DFT results

## Fe1 H6 La1 Na1 (F-43m)
HSE06 results
theoretical band-gap energy: 3.75 eV

## Ge2 O6 Sn1 (P42/mnm)
r2SCAN+rVV10 results
theoretical band-gap energy: 2.10 eV

## Cs3LuAs2 (Immm)
HSE06 results
theoretical band-gap energy: 0.66 eV

## LaTh3N5 (Cm)
r2SCAN results
theoretical band-gap energy: 1.26 eV

## bismoclite (bismuth oxychloride)
DD-r2SCANH with spin-orbit coupling results
theoretical band-gap energy: 3.76 eV
experimental value: band gap = 3.22 eV

## Ba2ZnO3 (Immm)
HSE06 results
theoretical band-gap energy: 2.18 eV

## Pb2HgO2Cl2 (C2/m)
r2SCAN+rVV10 results
theoretical band-gap energy: 2.59 eV

## ThI2F2 (R-3m)
HSE06 results
theoretical band-gap energy: 3.68 eV